First-principles data

Compound; System; Theory; Remark; Nuclear quadrupole coupling constant C_Q of ⁶⁷Zn [MHz]
InGaZnO4 (amorphous, low density, 4.75 g/cm³); "Zn atom (bonded to 3 O and 1 H; to 4 O without the defect; 1.88 Å from the defect) at an O vacancy holding two H (charge 0; as two H on metals; the missing O was bonded to 2 In, 1 Ga and 1 Zn; nearest metals In at 2.0 Å, Ga at 2.3 Å, In at 2.5 Å, Zn at 2.5 Å and Zn at 3.4 Å)"; HSE06 on r²SCAN geometries; "such values missed their lab check; a learned potential made the glass"; 31.4